Relaxed structures from a DFT study of Mg on Al's site at the Al core of the 30° Shockley partial in AlP (F-43m)

They can include metastable forms and reference structures, such as a clean host or a free molecule. Learned potentials proposed many of the starting structures, and made any amorphous part.

The defect in the dipole's cell (Al287MgP288, charge +2, net moment 1 μB), relaxed in r2SCAN:
576
Lattice="20.7067 -18.9869 0.9243 19.6401 18.9869 -0.847 0 0 15.4947" pbc="T T T"
P 12.066 9.076 -0.359
Al 14.319 9.859 -0.251
Al 27.741 9.875 -0.305
P 16.6 5.922 -0.195
P 23.321 5.915 -0.158
Al 18.84 6.704 -0.161
Al 25.543 6.713 -0.21
P 18.815 9.074 -0.184
P 25.518 9.076 -0.226
Al 21.052 9.86 -0.178
P 14.342 12.239 -0.237
P 21.054 12.23 -0.153
Al 16.593 13.025 -0.165
Al 23.285 13.018 -0.18
P 21.159 2.753 -0.072
Al 23.38 3.548 -0.089
Al 16.667 3.555 -0.124
P 16.653 15.403 -0.09
P 23.308 15.389 -0.113
Al 18.909 16.205 -0.064
Al 14.696 0.402 0.044
P 12.534 -0.444 0.127
P 19.057 -0.4 0.059
Al 21.282 0.386 0.054
Al 27.965 0.418 0.066
Al 19.192 -2.768 0.168
Al 25.944 -2.781 0.25
Al 12.557 -2.818 0.27
P 28.295 -6.715 0.382
Al 10.36 -6.075 0.442
P 10.397 -3.752 0.447
P 30.571 -3.478 0.396
Al 30.539 -5.886 0.472
P 8.102 -6.759 0.566
Al 5.883 -2.795 0.673
Al 32.879 -2.785 0.736
P 5.932 -0.412 0.806
Al 3.776 0.427 0.906
P 33.227 -0.463 1.002
P 39.799 -0.405 0.998
Al 37.582 0.397 1.044
P 4.088 2.781 1.147
Al 6.365 3.548 1.217
Mg 31.083 0.596 1.284
P 6.42 5.92 1.322
Al 33.343 3.668 1.369
P 33.377 6.016 1.43
Al 8.681 6.676 1.501
P 9.254 -0.593 1.607
P 11.031 2.712 1.607
P 31.128 2.997 1.586
Al 28.884 6.768 1.607
P 28.872 9.122 1.617
Al 10.94 9.882 1.557
Al 13.271 3.544 1.725
P 13.216 5.915 1.652
P 26.673 5.937 1.721
Al 15.463 6.702 1.728
P 15.448 9.076 1.698
Al 17.693 9.861 1.749
Al 24.4 9.86 1.719
P 24.397 12.227 1.741
P 17.798 2.759 1.835
Al 26.709 3.573 1.783
P 19.966 5.915 1.784
Al 22.198 6.703 1.777
P 22.171 9.071 1.756
P 17.708 12.236 1.772
Al 19.95 13.026 1.792
Al 22.24 16.204 1.849
P 24.506 2.754 1.853
Al 20.03 3.547 1.852
P 20.001 15.4 1.865
P 15.725 -0.398 2.034
P 22.427 -0.41 1.998
P 29.029 -0.429 2.046
Al 11.359 0.384 1.98
Al 17.946 0.395 1.995
Al 24.643 0.388 1.99
P 18.095 -16.216 2.094
Al 20.333 -15.416 2.066
P 20.329 -3.559 2.112
Al 15.853 -2.766 2.135
Al 22.561 -2.778 2.123
P 20.393 -13.045 2.152
Al 22.636 -12.258 2.166
Al 15.963 -12.21 2.203
P 15.952 -9.85 2.237
P 22.654 -9.886 2.199
Al 18.184 -9.074 2.196
Al 24.898 -9.107 2.246
P 18.156 -6.708 2.185
P 24.887 -6.734 2.224
Al 20.389 -5.928 2.174
P 13.636 -3.569 2.228
P 27.091 -3.584 2.216
Al 27.13 -5.954 2.296
Al 13.678 -5.939 2.263
Al 9.225 -2.897 2.298
Al 29.322 -2.759 2.265
P 29.407 -9.92 2.386
Al 11.47 -9.1 2.368
P 11.456 -6.742 2.402
P 31.664 -6.71 2.435
Al 6.982 -5.978 2.513
Al 33.926 -5.961 2.621
P 6.999 -3.614 2.561
Al 7.243 0.394 2.616
P 33.978 -3.583 2.694
Al 36.246 -2.786 2.777
P 2.745 -0.407 2.852
Al 0.537 0.404 2.897
P 36.445 -0.41 2.97
Al 34.253 0.427 2.961
P 7.545 2.715 3.139
P 34.406 2.789 3.271
Al 32.246 6.758 3.389
Al 9.827 3.457 3.48
Al 29.987 3.68 3.513
P 9.819 5.851 3.465
P 30.001 6.022 3.54
P 12.066 9.073 3.516
Al 12.064 6.684 3.567
P 25.526 9.085 3.647
Al 14.317 9.858 3.626
Al 27.75 9.889 3.565
P 14.339 12.239 3.642
P 14.408 2.752 3.701
P 27.824 2.785 3.728
P 16.595 5.912 3.68
P 23.326 5.918 3.714
Al 18.837 6.7 3.713
Al 25.547 6.72 3.66
P 18.817 9.072 3.689
Al 21.055 9.862 3.695
P 21.067 12.236 3.719
Al 16.59 13.022 3.71
Al 23.301 13.03 3.692
P 21.163 2.754 3.799
Al 16.656 3.542 3.753
Al 23.382 3.551 3.781
P 16.644 15.399 3.785
P 23.357 15.407 3.758
Al 18.896 16.2 3.811
P 19.091 -0.405 3.926
Al 14.54 0.393 3.937
Al 21.305 0.389 3.922
Al 27.922 0.422 3.908
P 21.433 -16.211 3.998
Al 16.999 -15.405 4.044
Al 23.683 -15.416 4.015
Al 19.205 -2.772 4.041
P 12.28 -0.409 4.046
P 25.739 -0.416 3.968
P 17.047 -13.034 4.127
P 23.751 -13.045 4.106
Al 19.284 -12.245 4.096
P 19.292 -9.874 4.131
Al 21.531 -9.091 4.132
P 21.512 -6.719 4.119
Al 17.035 -5.93 4.125
Al 23.752 -5.943 4.147
P 16.981 -3.562 4.067
P 23.698 -3.57 4.082
Al 12.493 -2.774 4.149
Al 25.935 -2.786 4.119
Al 26.002 -12.265 4.174
P 26.032 -9.887 4.195
Al 14.831 -9.084 4.187
P 14.808 -6.721 4.184
P 12.603 -9.879 4.273
Al 28.283 -9.108 4.301
P 28.29 -6.718 4.256
Al 10.307 -5.914 4.323
Al 30.534 -5.9 4.344
P 10.258 -3.509 4.335
P 30.547 -3.493 4.258
P 8.096 -6.735 4.439
Al 5.959 -2.791 4.541
Al 32.828 -2.789 4.612
P 6.226 -0.416 4.632
Al 3.961 0.394 4.752
P 33.073 -0.396 4.891
P 39.746 -0.409 4.881
Al 37.542 0.406 4.927
P 4.121 2.762 5.011
Al 6.385 3.537 5.074
Al 33.364 3.641 5.24
P 6.429 5.913 5.184
P 33.357 5.989 5.312
Al 31.083 0.642 5.381
Al 8.686 6.677 5.368
Al 10.942 9.884 5.431
P 10.987 2.682 5.507
P 31.117 2.931 5.457
P 13.204 5.896 5.529
Al 28.875 6.775 5.484
P 28.869 9.126 5.489
Al 13.247 3.519 5.609
P 26.667 5.942 5.597
Al 15.456 6.691 5.602
Al 22.198 6.701 5.649
P 15.446 9.067 5.57
P 22.17 9.069 5.629
Al 17.692 9.856 5.621
Al 24.399 9.856 5.592
P 17.711 12.232 5.642
P 24.392 12.221 5.619
P 17.803 2.758 5.705
P 24.497 2.756 5.73
Al 20.034 3.546 5.724
Al 26.698 3.579 5.655
P 19.968 5.914 5.656
Al 19.953 13.024 5.661
P 20.008 15.399 5.728
Al 22.246 16.208 5.707
P 15.742 -0.405 5.845
Al 17.957 0.393 5.837
Al 20.325 -15.411 5.942
P 22.408 -0.412 5.886
P 29.102 -0.398 5.89
Al 24.615 0.391 5.879
P 18.083 -16.211 5.97
P 20.39 -13.04 6.026
Al 22.632 -12.249 6.041
P 20.325 -3.562 5.993
Al 15.854 -2.772 5.991
Al 22.556 -2.78 6.001
Al 15.952 -12.225 6.079
P 15.943 -9.862 6.118
P 22.655 -9.877 6.072
Al 18.178 -9.081 6.073
Al 24.901 -9.098 6.122
P 18.151 -6.713 6.066
P 24.895 -6.721 6.098
Al 13.681 -5.945 6.12
Al 20.385 -5.932 6.051
P 13.637 -3.578 6.06
P 27.106 -3.556 6.091
Al 29.354 -2.775 6.149
Al 11.24 0.373 6.065
Al 11.469 -9.105 6.208
P 11.458 -6.749 6.206
Al 27.14 -5.939 6.17
P 29.41 -9.919 6.258
P 31.664 -6.706 6.31
Al 6.978 -5.988 6.398
Al 9.198 -2.892 6.399
Al 33.922 -5.943 6.491
P 6.977 -3.629 6.473
P 33.963 -3.553 6.565
Al 36.241 -2.786 6.649
P 2.771 -0.4 6.654
Al 0.556 0.404 6.723
Al 7.122 0.417 6.703
P 36.395 -0.406 6.843
Al 34.201 0.443 6.906
P 7.508 2.751 7.034
P 9.209 -0.584 7.078
P 34.395 2.797 7.164
P 9.813 5.866 7.341
Al 32.241 6.774 7.27
Al 9.804 3.476 7.368
Al 29.979 3.663 7.427
P 30.004 6.009 7.403
Al 12.062 6.688 7.441
P 12.067 9.077 7.388
Al 27.739 9.876 7.44
Al 25.54 6.713 7.539
P 25.517 9.076 7.523
Al 14.319 9.86 7.494
P 14.344 12.243 7.504
P 14.432 2.756 7.571
P 27.815 2.789 7.598
Al 16.668 3.553 7.623
P 16.601 5.919 7.552
P 23.319 5.915 7.591
Al 18.841 6.702 7.585
P 18.816 9.072 7.562
Al 21.053 9.858 7.568
P 21.056 12.229 7.592
Al 16.597 13.023 7.578
Al 23.287 13.018 7.566
P 16.658 15.401 7.648
P 23.31 15.388 7.633
P 21.158 2.753 7.677
Al 23.378 3.549 7.661
Al 18.913 16.204 7.678
P 19.055 -0.402 7.807
P 25.766 -0.41 7.822
Al 14.696 0.402 7.791
Al 21.279 0.386 7.804
Al 27.951 0.439 7.794
P 21.442 -16.212 7.862
Al 16.997 -15.404 7.924
Al 23.693 -15.416 7.874
P 16.963 -3.556 7.943
Al 19.191 -2.769 7.916
P 12.534 -0.445 7.874
P 17.044 -13.035 8.003
P 23.755 -13.045 7.97
Al 26.009 -12.272 8.041
Al 19.282 -12.245 7.972
P 19.294 -9.875 8.005
Al 21.532 -9.091 8.008
P 21.516 -6.719 7.993
Al 17.024 -5.925 8
Al 23.756 -5.939 8.022
P 23.704 -3.566 7.955
Al 12.557 -2.818 8.017
Al 25.939 -2.78 7.998
P 12.584 -9.853 8.147
P 26.035 -9.891 8.067
Al 14.82 -9.078 8.062
P 14.792 -6.712 8.06
P 28.292 -6.715 8.13
P 30.555 -3.49 8.144
Al 28.284 -9.108 8.174
Al 10.36 -6.076 8.189
Al 30.537 -5.9 8.221
P 10.397 -3.752 8.194
P 8.101 -6.759 8.312
Al 5.885 -2.794 8.419
Al 32.831 -2.76 8.505
P 5.936 -0.412 8.55
Al 3.782 0.428 8.648
P 39.792 -0.404 8.734
P 33.015 -0.373 8.816
Al 37.576 0.402 8.776
P 4.091 2.783 8.892
Al 6.368 3.549 8.964
Al 33.343 3.646 9.136
P 6.422 5.921 9.069
P 33.358 5.994 9.185
Al 8.683 6.678 9.248
Al 10.943 9.883 9.306
P 9.255 -0.593 9.354
P 11.031 2.712 9.354
P 31.105 2.94 9.351
P 13.216 5.915 9.399
Al 28.876 6.774 9.353
P 15.45 9.075 9.441
P 28.87 9.126 9.361
Al 13.271 3.543 9.473
Al 26.708 3.574 9.548
P 19.965 5.915 9.532
P 26.67 5.937 9.471
Al 15.464 6.701 9.474
Al 22.196 6.704 9.526
P 22.17 9.072 9.504
Al 17.694 9.86 9.495
Al 24.399 9.861 9.467
P 17.711 12.234 9.516
P 24.396 12.228 9.489
Al 19.952 13.025 9.537
P 17.798 2.759 9.583
P 24.505 2.756 9.605
Al 20.03 3.547 9.601
P 20.005 15.399 9.607
Al 22.243 16.204 9.593
P 22.425 -0.41 9.749
Al 11.36 0.384 9.727
Al 17.944 0.395 9.743
Al 24.638 0.391 9.744
Al 31.108 0.654 9.736
P 18.093 -16.215 9.838
Al 20.334 -15.413 9.811
P 15.724 -0.399 9.782
P 29.05 -0.41 9.755
P 20.393 -13.043 9.898
Al 22.637 -12.255 9.913
P 22.657 -9.882 9.946
Al 18.179 -9.079 9.945
P 18.153 -6.712 9.933
Al 20.387 -5.93 9.922
P 20.329 -3.56 9.86
Al 15.853 -2.767 9.883
Al 22.56 -2.778 9.874
Al 15.952 -12.222 9.954
P 15.945 -9.861 9.986
Al 24.902 -9.101 9.994
P 24.894 -6.724 9.972
Al 13.677 -5.939 10.011
Al 27.138 -5.942 10.045
P 13.635 -3.57 9.976
P 27.1 -3.561 9.967
Al 9.225 -2.897 10.045
Al 29.342 -2.77 10.027
P 29.409 -9.917 10.134
Al 11.47 -9.1 10.116
P 11.456 -6.742 10.149
P 31.669 -6.708 10.183
Al 6.981 -5.975 10.258
P 6.998 -3.612 10.307
Al 33.93 -5.953 10.358
P 33.985 -3.569 10.424
Al 7.244 0.394 10.363
Al 36.261 -2.791 10.517
P 2.753 -0.407 10.591
Al 0.548 0.406 10.629
P 36.466 -0.417 10.695
Al 34.277 0.405 10.746
P 7.545 2.715 10.886
P 34.41 2.776 11.029
Al 32.247 6.763 11.147
Al 9.827 3.457 11.227
P 9.82 5.851 11.212
Al 30 3.708 11.312
P 29.998 6.042 11.28
Al 12.065 6.684 11.315
P 12.067 9.073 11.263
Al 27.746 9.896 11.309
P 14.407 2.753 11.449
P 16.595 5.914 11.427
Al 25.546 6.721 11.412
P 18.816 9.074 11.437
P 25.524 9.086 11.394
Al 14.319 9.855 11.367
Al 21.054 9.864 11.443
P 14.344 12.234 11.377
Al 23.3 13.031 11.44
P 21.164 2.756 11.548
P 27.841 2.779 11.48
Al 16.655 3.543 11.501
Al 23.383 3.553 11.533
P 23.324 5.92 11.462
Al 18.836 6.702 11.461
P 21.065 12.238 11.467
Al 16.594 13.019 11.454
P 16.653 15.395 11.526
P 23.356 15.408 11.506
Al 18.903 16.199 11.554
P 21.437 -16.209 11.74
P 19.09 -0.404 11.674
P 25.753 -0.412 11.708
Al 14.54 0.393 11.685
Al 21.303 0.39 11.671
Al 27.945 0.412 11.692
Al 17.001 -15.405 11.792
Al 23.686 -15.414 11.76
Al 19.284 -12.244 11.843
P 16.981 -3.562 11.815
P 23.703 -3.566 11.83
Al 19.204 -2.771 11.789
P 12.28 -0.409 11.794
P 17.046 -13.034 11.875
P 23.754 -13.042 11.852
Al 26.005 -12.261 11.921
P 19.293 -9.873 11.878
P 26.035 -9.883 11.942
Al 14.832 -9.083 11.935
Al 21.533 -9.089 11.88
P 14.808 -6.72 11.931
P 21.515 -6.718 11.866
Al 17.035 -5.929 11.872
Al 23.755 -5.939 11.896
Al 12.493 -2.773 11.896
Al 25.94 -2.78 11.877
P 12.604 -9.875 12.021
Al 28.285 -9.102 12.048
P 28.297 -6.709 12.003
P 30.57 -3.481 12.009
Al 10.306 -5.912 12.07
Al 30.543 -5.893 12.093
P 10.258 -3.507 12.083
P 8.094 -6.73 12.184
Al 5.957 -2.791 12.289
Al 32.863 -2.783 12.361
P 6.224 -0.415 12.379
Al 3.959 0.394 12.498
P 39.776 -0.412 12.612
P 33.164 -0.418 12.674
Al 37.582 0.409 12.651
Al 31.104 0.659 12.722
P 4.12 2.763 12.758
Al 6.385 3.537 12.821
P 6.429 5.913 12.931
Al 33.364 3.64 12.999
P 33.364 5.992 13.063
Al 8.686 6.677 13.115
P 31.133 2.93 13.214
Al 28.869 6.792 13.226
P 28.866 9.14 13.232
Al 10.941 9.885 13.178
P 10.986 2.682 13.255
P 13.204 5.897 13.277
P 26.669 5.937 13.342
Al 15.455 6.693 13.349
P 15.445 9.069 13.317
Al 24.399 9.858 13.34
Al 13.247 3.519 13.357
Al 26.712 3.571 13.412
P 19.967 5.915 13.404
Al 22.198 6.703 13.398
P 22.169 9.071 13.377
Al 17.691 9.858 13.37
P 17.709 12.233 13.392
P 24.391 12.223 13.367
Al 19.951 13.026 13.409
P 17.802 2.76 13.453
P 24.505 2.758 13.476
Al 20.033 3.547 13.472
P 20.004 15.401 13.478
Al 22.244 16.209 13.456
P 15.741 -0.404 13.592
P 22.413 -0.411 13.629
P 29.186 -0.359 13.637
Al 17.956 0.395 13.585
Al 24.622 0.392 13.622
P 18.093 -16.208 13.712
Al 20.331 -15.408 13.686
P 20.327 -3.561 13.739
Al 15.854 -2.771 13.738
Al 22.558 -2.778 13.749
P 20.395 -13.038 13.772
Al 15.955 -12.221 13.829
Al 22.636 -12.246 13.787
P 22.659 -9.874 13.819
Al 18.181 -9.079 13.821
P 18.153 -6.711 13.813
P 24.902 -6.716 13.845
Al 20.387 -5.93 13.798
P 13.637 -3.576 13.807
P 27.125 -3.543 13.839
Al 11.238 0.373 13.812
P 15.947 -9.859 13.865
Al 24.905 -9.093 13.869
Al 13.681 -5.943 13.867
Al 27.148 -5.928 13.919
Al 29.374 -2.738 13.895
P 29.41 -9.919 14.004
Al 11.469 -9.1 13.956
P 11.458 -6.744 13.953
P 31.667 -6.706 14.058
Al 6.977 -5.988 14.147
Al 9.197 -2.892 14.147
Al 33.931 -5.962 14.231
P 6.976 -3.628 14.222
P 33.991 -3.587 14.295
Al 36.258 -2.786 14.393
P 2.771 -0.399 14.404
Al 0.556 0.405 14.474
Al 7.119 0.416 14.452
P 36.489 -0.413 14.565
Al 34.304 0.421 14.636
P 9.207 -0.584 14.826
P 7.505 2.751 14.782
P 34.415 2.789 14.908
Al 32.242 6.783 15.016
Al 9.803 3.476 15.115
P 9.812 5.865 15.088
P 30 6.036 15.133
Al 30.002 3.692 15.183
Al 12.061 6.688 15.188
P 14.432 2.756 15.319
P 27.837 2.782 15.347
P 21.441 -16.211 15.609
Al 23.692 -15.417 15.622
P 25.77 -0.412 15.557
Al 17.003 -15.403 15.67
P 17.053 -13.033 15.749
P 23.756 -13.046 15.717
Al 19.288 -12.243 15.718
P 21.517 -6.718 15.739
Al 17.026 -5.922 15.747
P 16.964 -3.554 15.69
P 23.706 -3.566 15.7
Al 26.009 -12.272 15.788
P 19.297 -9.873 15.752
P 26.036 -9.892 15.814
Al 14.823 -9.072 15.809
Al 21.535 -9.089 15.754
P 14.794 -6.707 15.807
Al 23.757 -5.939 15.768
P 12.587 -9.845 15.893
Al 28.285 -9.107 15.92
